{"formula": "α-quartz SiO2", "case": "nearest-neighbor S_O–V_O pair, charge +1, spin 1/2, about C1 symmetry, nucleus: S with 2 Si at 2.10 Å, part of the defect, 2.1 Å from the atom with the most spin", "xc": "hybrid DFT (HSE06)", "remark": "this charge is never the stable one; the isotropic part lacks core polarization", "sulfur-33 hyperfine interaction principal value closest to zero [MHz]": 51.4, "intermediate-magnitude principal value of the ³³S hyperfine tensor [MHz]": 51.6, "³³S principal hyperfine coupling constant of largest magnitude [MHz]": 83.9}
{"formula": "alpha-Ge", "case": "nearest-neighbor In_Ge–S_Ge pair, at the measured lattice, charge 0, spin 1/2, about C3v symmetry, nucleus: S with 3 Ge at 2.47 to 2.48 Å and 1 In at 2.65 Å, part of the defect, 2.47 Å from the atom with the most spin", "xc": "hybrid DFT (HSE06)", "remark": "the cell is far too small for this state; sensitive to the k-mesh; the isotropic part lacks core polarization", "sulfur-33 hyperfine interaction principal value closest to zero [MHz]": 267, "intermediate-magnitude principal value of the ³³S hyperfine tensor [MHz]": 267, "³³S principal hyperfine coupling constant of largest magnitude [MHz]": 281}